Within r2SCAN molecular dynamics, the recoil ejection of SiF2(NH2)(NH3) from the surface of rearranged amorphous Si₃N₄ with NH₂ and NH, then modified by adding 6.9 HF per nm² (kick along the outward normal to the group fragment of 1 Si, 2 F, 2 N and 5 H as a whole, which has 1 Si-N bond to the surface and whose Si lies 1.24 Å below the highest atom, 1.16 nm² cell at 0 K, one trajectory after a recoil of 7.98 eV, the departing fragment being the kicked atoms with any ligands that hung on them, less any that have broken away) (remark: may be off, as the trajectory didn't conserve energy well; a learned potential made the glass) is found to have a restoring force acting on the outgoing fragment, t = 379.7 fs of 0.05 eV/Å.
The recoil ejection of HfF from the surface of fluorine-modified reconstructed m-HfO₂(001), with O replaced by 2 F (8.5 per 100 Å²) (HfF given 6.349 eV along the outward surface normal as one unit, bound by 1 Hf-O and 5 Hf-F bonds, Hf 1.57 Å beneath the top atom, 1.06 nm² cell, T = 0 K, one MD run, leaving fragment counted as the kicked atoms and any ligands that stayed on them, without those that detached) was studied in r2SCAN molecular dynamics (remark: may be off, as the trajectory didn't conserve energy well), where its restoring force acting on the outgoing fragment, t = 310.56 fs equals 0.49 eV/Å and its restoring force acting on the outgoing fragment, t = 391.56 fs equals -0.31 eV/Å.